First-principles data

| formula | space group | case | theory | result | measured |
|---|---|---|---|---|---|
| Heusler TiFe2Sn | Fm-3m | -0.5% biaxial strain in the (001) plane | DFT-PBEsol | mass per unit volume 8.751 g/cm^3; avg. NN distance r$_{NN}$ 2.579 Å; shortest bond length from Sn to its first coordination sphere 2.579 Å; longest Sn–neighbour distance in the first coordination sphere 2.579 Å; strain perpendicular to the (001) plane 0.374 % | - |
| FeCoPdNi | No. 47 | - | DFT-PBEsol | mass per unit volume 9.867 g/cm^3; avg. NN distance r$_{NN}$ 2.525 Å; unit-cell parameter a 3.561 Å; cell parameter along the b axis 3.582 Å; unit-cell parameter c 3.693 Å; mean Pd-site bond distance (CN = 12) 2.554 Å | - |
| NbWS$_{2}$Se$_{2}$ | No. 156 | - | r2SCAN+D3(BJ) | mass per unit volume 6.939 g/cm^3; avg. NN distance r$_{NN}$ 2.489 Å; unit-cell parameter a 3.306 Å; unit-cell parameter c 25.22 Å; mean Nb-site bond distance (CN = 6) 2.540 Å | - |
| Hf$_{2}$Ti$_{2}$CrN$_{5}$ | No. 44 | - | DFT-PBEsol | mass per unit volume 9.458 g/cm^3; avg. NN distance r$_{NN}$ 2.124 Å; unit-cell parameter a 3.064 Å; cell parameter along the b axis 4.344 Å; unit-cell parameter c 15.16 Å; mean Cr-site bond distance (CN = 6) 2.127 Å | - |
| Be$_{5}$Pd | No. 216 | - | DFT-PBE | mass per unit volume 4.695 g/cm^3; avg. NN distance r$_{NN}$ 2.235 Å; unit-cell parameter a 5.984 Å; mean Pd-site bond distance (CN = 16) 2.509 Å | a = 5.98 Å (C15, ordered); Be5Pd (phase not stated): density = 4.67 g/cm³ (X-ray density) |
| TaNbSe5 | I4mm | - | DFT-PBE | mass per unit volume 3.953 g/cm^3; avg. NN distance r$_{NN}$ 2.451 Å; unit-cell parameter a 6.842 Å; unit-cell parameter c 12.00 Å; mean Se-site bond distance (CN = 2) 2.474 Å | - |
| TiNb$_{3}$O$_{8}$ | No. 10 | - | DFT-PBEsol | mass per unit volume 5.556 g/cm^3; avg. NN distance r$_{NN}$ 1.993 Å; unit-cell parameter a 4.824 Å; cell parameter along the b axis 2.921 Å; unit-cell parameter c 9.643 Å; cell angle beta (conventional cell) 90.67 ° | - |
| Cs2SiF6 | Fm-3m | - | DFT-PBE | mass per unit volume 3.605 g/cm^3; avg. NN distance r$_{NN}$ 2.063 Å; unit-cell parameter a 9.092 Å; mean Cs-site bond distance (CN = 12) 3.261 Å | a = 8.88 Å (K2PtCl6 type) |
| Nb | Im-3m | - | DFT-PBEsol | mass per unit volume 8.820 g/cm^3; avg. NN distance r$_{NN}$ 2.832 Å; unit-cell parameter a 3.271 Å; mean Nb-site bond distance (CN = 8) 2.832 Å | density = 8.57 g/cm³ (cubic, 298 K), a = 3.3 Å (293 K, X-ray diffraction) |
| 2H beta-GaSe | - | - | PBE+D3(BJ) | mass per unit volume 5.029 g/cm^3; avg. NN distance r$_{NN}$ 2.459 Å; unit-cell parameter a 3.769 Å; unit-cell parameter c 15.96 Å; mean Se-site bond distance (CN = 3) 2.475 Å | density = 5.03 g/cm³ (hexagonal), a = 3.75 Å (β) |
| ordered GeS0.25Se0.25Te0.5 | P1 | - | rev-vdW-DF2 | mass per unit volume 5.406 g/cm^3; avg. NN distance r$_{NN}$ 2.596 Å; unit-cell parameter a 6.019 Å; cell parameter along the b axis 6.023 Å; unit-cell parameter c 11.88 Å | - |
| GaSbBr | No. 164 | - | PBE+D3(BJ) | mass per unit volume 5.715 g/cm^3; avg. NN distance r$_{NN}$ 2.833 Å; unit-cell parameter a 4.147 Å; unit-cell parameter c 10.59 Å; mean Br-site bond distance (CN = 3) 3.043 Å | - |
| ZnSn | No. 119 | - | DFT-PBE | mass per unit volume 6.608 g/cm^3; avg. NN distance r$_{NN}$ 2.844 Å; unit-cell parameter a 5.475 Å; unit-cell parameter c 3.086 Å; mean Zn-site bond distance (CN = 6) 2.925 Å | - |
| ZrSiO$_{4}$ | No. 69 | - | DFT-PBEsol | mass per unit volume 2.126 g/cm^3; avg. NN distance r$_{NN}$ 1.728 Å; unit-cell parameter a 5.561 Å; cell parameter along the b axis 13.59 Å; unit-cell parameter c 15.16 Å; mean Zr-site bond distance (CN = 4) 1.941 Å | ZrSiO4 (phase not stated): density = 4.7 g/cm³ |
| Al$_{8}$P$_{5}$As$_{2}$Sb | No. 160 | - | DFT-PBEsol | mass per unit volume 3.030 g/cm^3; avg. NN distance r$_{NN}$ 2.395 Å; unit-cell parameter a 3.959 Å; unit-cell parameter c 77.77 Å; mean Al-site bond distance (CN = 4) 2.429 Å | - |
| Ti$_{2}$STe$_{3}$ | No. 156 | - | rev-vdW-DF2 | mass per unit volume 5.607 g/cm^3; avg. NN distance r$_{NN}$ 2.671 Å; unit-cell parameter a 3.616 Å; unit-cell parameter c 13.36 Å; mean Ti-site bond distance (CN = 6) 2.706 Å | - |
| H$_{4}$AsF | No. 186 | - | DFT-PBE | mass per unit volume 1.024 g/cm^3; avg. NN distance r$_{NN}$ 1.341 Å; unit-cell parameter c 9.861 Å; mean As-site bond distance (CN = 4) 1.691 Å | - |
| Co3S4 | Fd-3m | +0.75% biaxial strain in the (110) plane | DFT-PBE | mass per unit volume 5.019 g/cm^3; avg. NN distance r$_{NN}$ 2.170 Å; shortest bond length from Co to its first coordination sphere 2.133 Å; longest Co–neighbour distance in the first coordination sphere 2.265 Å; strain perpendicular to the (110) plane -0.725 % | unstrained Co3S4 (linneite, cubic, Fd-3m): density = 4.86 g/cm³ |
| Ta$_{3}$W$_{2}$C$_{3}$Si$_{2}$ | No. 160 | - | DFT-PBEsol | mass per unit volume 12.96 g/cm^3; avg. NN distance r$_{NN}$ 2.251 Å; unit-cell parameter a 3.060 Å; unit-cell parameter c 47.53 Å; mean W-site bond distance (CN = 3) 2.099 Å | - |
| osbornite (TiN) | - | -1% axial strain in the [001] direction | DFT-PBEsol | mass per unit volume 5.561 g/cm^3; avg. NN distance r$_{NN}$ 2.082 Å; shortest bond length from Ti to its first coordination sphere 2.082 Å; longest Ti–neighbour distance in the first coordination sphere 2.106 Å; average Poisson strain 0.156 % | unstrained TiN (Fm-3m): density = 5.3 g/cm³ |
| TaSi$_{5}$C$_{5}$Sn | No. 143 | - | DFT-PBE | mass per unit volume 5.567 g/cm^3; avg. NN distance r$_{NN}$ 1.996 Å; unit-cell parameter a 5.817 Å; unit-cell parameter c 5.091 Å; mean Ta-site bond distance (CN = 4) 2.511 Å | - |
| NbGe$_{2}$ | No. 63 | - | DFT-PBE | mass per unit volume 7.775 g/cm^3; avg. NN distance r$_{NN}$ 2.660 Å; unit-cell parameter a 3.720 Å; cell parameter along the b axis 14.70 Å; unit-cell parameter c 3.721 Å; smallest separation between any niobium atom and another atom 2.719 Å | NbGe2 (CrSi2 type, P6222): density = 8.2 g/cm³ (x-ray density) |
| GaP | P4/mmm | - | DFT-PBE | mass per unit volume 5.027 g/cm^3; avg. NN distance r$_{NN}$ 2.787 Å; unit-cell parameter a 3.163 Å; unit-cell parameter c 3.325 Å; mean P-site bond distance (CN = 12) 2.912 Å | GaP (zincblende, F-43m): density = 4.13 g/cm³ (300 K) |
| NiSe | No. 216 | - | DFT-PBEsol | mass per unit volume 6.314 g/cm^3; avg. NN distance r$_{NN}$ 2.274 Å; unit-cell parameter a 5.251 Å; mean Ni-site bond distance (CN = 4) 2.274 Å | NiSe (γ, millerite type, R3m): density = 7.114 g/cm³ (powder, X-ray) |
| MgCdZn$_{2}$O$_{4}$ | No. 8 | - | DFT-PBEsol | mass per unit volume 5.337 g/cm^3; avg. NN distance r$_{NN}$ 1.999 Å; unit-cell parameter a 12.21 Å; cell parameter along the b axis 3.319 Å; unit-cell parameter c 5.769 Å; cell angle beta (conventional cell) 118.1 ° | - |
| MgMnO$_{2}$ | No. 12 | - | DFT-PBE | mass per unit volume 4.480 g/cm^3; avg. NN distance r$_{NN}$ 2.143 Å; unit-cell parameter a 5.266 Å; cell parameter along the b axis 3.081 Å; unit-cell parameter c 5.379 Å; cell angle beta (conventional cell) 109.1 ° | - |
| fluorite-type SnO2 | Fm-3m | - | DFT-PBE | mass per unit volume 7.368 g/cm^3; avg. NN distance r$_{NN}$ 2.226 Å; unit-cell parameter a 5.141 Å; mean Sn-site bond distance (CN = 8) 2.226 Å | SnO2 (P42/mnm): density = 7 g/cm³ (288 to 298 K) |
| HfSnSe4 | P2/m | - | PBE+D3(BJ) | mass per unit volume 6.731 g/cm^3; avg. NN distance r$_{NN}$ 2.689 Å; unit-cell parameter a 6.024 Å; cell parameter along the b axis 3.754 Å; unit-cell parameter c 6.690 Å; cell angle beta (conventional cell) 91.53 ° | - |
| MnCoPtNi | No. 47 | - | DFT (LDA) | mass per unit volume 13.30 g/cm^3; avg. NN distance r$_{NN}$ 2.514 Å; unit-cell parameter a 3.544 Å; cell parameter along the b axis 3.567 Å; unit-cell parameter c 3.632 Å; mean Mn-site bond distance (CN = 12) 2.532 Å | - |
| SrCaSn2O6 | P4/mmm | - | DFT-PBE | mass per unit volume 5.613 g/cm^3; avg. NN distance r$_{NN}$ 2.211 Å; unit-cell parameter a 5.779 Å; unit-cell parameter c 4.085 Å; mean Sn-site bond distance (CN = 6) 2.043 Å | - |
| A15 Cr$_{3}$Pt | - | relaxed from P42/mmc | DFT (r2SCAN) | mass per unit volume 11.75 g/cm^3; avg. NN distance r$_{NN}$ 2.383 Å; unit-cell parameter a 4.630 Å; smallest separation between any platinum atom and another atom 2.588 Å | a = 4.706 Å (A15) |
| In$_{2}$GaBP$_{4}$ | No. 6 | - | DFT-PBEsol | mass per unit volume 4.508 g/cm^3; avg. NN distance r$_{NN}$ 2.214 Å; unit-cell parameter a 6.255 Å; cell parameter along the b axis 3.776 Å; unit-cell parameter c 6.770 Å; cell angle beta (conventional cell) 90.12 ° | - |